DFT results

MnGe [P213], +1% biaxial strain in the (111) plane by SevenNet-0 (machine-learned potential) -> energy difference ΔE with respect to the unstrained lattice 1.431 meV per atom, direction-averaged in-plane stress σ$_{ip}$ (positive for tension) 1.648 GPa
Cd6S5Te [R3], +0.5% uniaxial strain along [1-100] by GW (G0W0@r2SCAN) -> calculated band gap 1.88 eV
MgMnSn$_2$O$_6$ [R3, no. 146] by r2SCAN+rVV10 (remark: doubtful) -> hole effective mass (harmonic mean over directions) 2.793 mₑ
VTe2 [P63mc] by r2SCAN+rVV10 -> DOS within ~0.2 eV of E$_F$ 0.681 states/eV per atom, DOS spin polarization near E$_F$ 75.36 %, maximum site-projected spin moment 1.611 μ_B
Ag$_2$ZnGeSe$_4$ [Pmn2$_1$, no. 31] by HSE -> calculated band gap 1.01 eV
WGe2 [I4/mmm], -1.2% biaxial strain in the (110) plane by HSE -> DOS within ~0.2 eV of E$_F$ 0.090 states/eV per atom, energy difference ΔE with respect to the unstrained lattice 7.119 meV per atom, direction-averaged in-plane stress σ$_{ip}$ (positive for tension) -6.513 GPa
KIn$_3$P$_2$Te$_2$ [P$\bar{4}$m2, no. 115] by CAM-B3LYP -> calculated minimum direct energy gap 3.763 eV
NiGeO$_3$ [R$\bar{3}$, no. 148], ordering with R$\bar{3}$ symmetry, 25% of pairs unlike by GGA-PBEsol -> cell volume per atom 9.6 Å3/atom